{"formula": "SiH4* → SiH3* + H* on Si-terminated PtSi(011) (b < a < c) with 17.7 Pt nm⁻² preadsorbed", "case": "1.58 nm² cell", "xc": "harmonic transition-state theory on r2SCAN+rVV10//rev-vdW-DF2", "remark": "the same calculation in rev-vdW-DF2 missed its lab check on clean surfaces' barriers; a bond is so stretched that an adsorbate may be little more than its pieces; the saddle has no imaginary mode on a rigid slab", "common logarithm of the rate constant of the back reaction in s⁻¹ per site, at 300 °C and unit coverages": -5.0}
{"formula": "zinc-blende ZnS(110), with one H2S for each top Zn, a third of them split into SH and H", "case": "reaction S-H* + SiH3(NiPr2) → S-SiH3* + HNiPr2 (first ligand exchange), 1.22 nm² cell", "xc": "r2SCAN+rVV10", "remark": "the reference surface relaxed to a lower form", "ZPE contribution to the surface reaction barrier Ea, referenced to the adsorbed reactant [eV]": -0.01, "change in the transition-state energy on including ZPE, versus separated reactants [eV]": -0.01, "ΔE_ZPE of adsorption, prior to reaction [eV]": 0.00, "ZPE correction to the reaction energy, separated reactants → separated products [eV]": 0.10}
{"formula": "β-Si3N4(0001) with 6.0 NH2 and 6.0 NH per nm²", "case": "band of the N-H stretch of hydrogen-bonded NH bonded to two B and Si (one mode per cell) at the reacting site after the step N-H* + B2H6 → N-B2H5* + H2, 1.5 nm² cell", "xc": "DFT-PBEsol", "remark": "not checked against measurements; the product may have lower forms; rough, from few k-points", "infrared band strength per cell, summed over the two in-plane axes [km/mol]": 1600}
{"formula": "zircon-type HfO4Si", "case": "Fe_Hf center, net spin 5 μB at charge -1 and 4 μB at charge -2", "xc": "hybrid DFT (HSE06)", "generalized coordinate change ΔQ, charge states -1/-2 [amu^½ Å]": 1.50, "maximum atomic displacement between charge states -1 and -2 [Å]": 0.09}